PBEsol run on hydroxylated m-HfO2(-111) with 2.3 terminal and 2.3 bridging OH groups per nm², band of the O-H stretch of weakly hydrogen-bonded OH bonded to Hf (one mode per cell) at the reacting site before the step (O)2HfCl2* + H2O → (O)2HfCl(OH)* + HCl (earlier: HfCl4 binds at O-H and loses Cl as HCl, then the grafted group loses Cl as HCl to another O-H), 1.3 nm² cell (remark: not checked against measurements) finished: per-cell infrared absorption intensity for light polarized normal to the surface = 18 km/mol
r2SCAN run on a-GaZnO (Ga:Zn = 1:2), O vacancy holding one H (charge 0; as H on metal; the missing O was bonded to 1 Ga and 3 Zn; nearest metals Zn at 1.7 Å, Zn at 1.9 Å, Zn at 2.3 Å, Ga at 2.7 Å and Zn at 3.3 Å) (remark: not checked against measurements; a learned potential made the glass; this form is never the stable one in HSE06) finished: standard deviation σ of the entire In, Ga and H hyperfine pattern in ESR = 91.7 mT, rms width of the whole ESR spectrum from In, Ga and H hyperfine coupling with the dominant nucleus omitted = 0.9 mT, normalized participation ratio of the spin density (~160-atom cell) = 0.047